Q: What does PBEsol give for ScCu₂Zn (P4/mmm, no. 123)?
A: The elastic constant C13 is 99.36 GPa, the elastic constant C33 is 150.5 GPa, the elastic constant C44 is 61.61 GPa, the Poisson's ratio (Hill average) is 0.336, the longitudinal speed of sound in a polycrystal is 4.935 km/s and the transverse speed of sound in a polycrystal is 2.454 km/s.

Task: estimate the HSE06 result for Mg₂ZrTaN₄ (P2/m, no. 10).
Answer: computed band gap 0.0 eV

Task: estimate the PET-OMAD-S+D3(BJ) (machine-learned potential) result for C16H4I4N4 (P-1).
Answer: volume 14 Å³/atom

Task: estimate the PBEsol result for La₂Ni₄InSi₃ (P4̄m2, no. 115) (-4.5% uniaxial strain along [100]).
Answer: volume 16 Å³/atom

Task: estimate the LC-ωPBE result for SrSiVBiO8 (P3).
Answer: computed band gap 8.1 eV

Task: estimate the PBEsol result for Cs₂RbFeF₆ (I4/m, no. 87) (spins alternating (101) planes).
Answer: magnetic moment 0.0 μB/atom

Task: estimate the HSE06 result for PtCuGaMg (F-43m) (remark: without LO-TO splitting).
Answer: highest zone-center phonon 290 cm-1

Task: estimate the PBEsol result for InGaB5Sb7 (R3m).
Answer: computed band gap 0.0 eV

Q: What does LDA give for InGeSb (R3m, no. 160)?
A: The density of states within about 0.2 eV of the Fermi level is 0.406 states/eV per atom and the mean Fermi velocity is 8.708 10⁵ m/s.

Task: estimate the r²SCAN+rVV10 result for RuTeCl (C2/m, no. 12).
Answer: density 6.629 g/cm³, mean distance to the nearest neighbour 2.460 Å, lattice constant a 11.70 Å, lattice constant b 3.795 Å, lattice constant c 6.633 Å and β of the conventional cell 116.0 °

Q: What does MS0 give for Al3NiRu (P3m1)?
A: The density of states within about 0.2 eV of the Fermi level is 0.603 states/eV per atom.

Task: estimate the MACE-MPA-0 (machine-learned potential) result for CoPd₂Ni₄ (R3m, no. 160).
Answer: elastic constant C44 78.79 GPa, Poisson's ratio (Hill average) 0.307, longitudinal speed of sound in a polycrystal 5.659 km/s, transverse speed of sound in a polycrystal 2.988 km/s and elastic Debye temperature 429.5 K